Calculated properties

| Formula | Space group | Method | m_e* along a [m_e] | Effective mass of electrons along the crystallographic c axis [m_e] | Electron effective mass along the b axis [m_e] |
|---|---|---|---|---|---|
| C₁₂H₁₄Cl₂N₂ | Pnnm | r²SCAN+rVV10 | 3.5 | 4.8 | 9.6 |